DFT results

ordered Si0.3Ge0.7 (space group R3m), +2% biaxial strain in the (0001) plane by r²SCAN → ε⊥ (normal to the (0001) plane) -0.658 %
Ta3Sc2Zn (space group P4/mmm) by LDA → formation enthalpy 0.13 eV/atom
Sc4AsN3 (space group Pm-3m) by PET-OMAD-S (machine-learned potential) → mean atomic volume 13.5 Å³ per atom
YCuHfS4 (yttrium copper hafnium sulfide) (space group Imma) by GAM → mh* (harmonic average over directions) 0.415 m0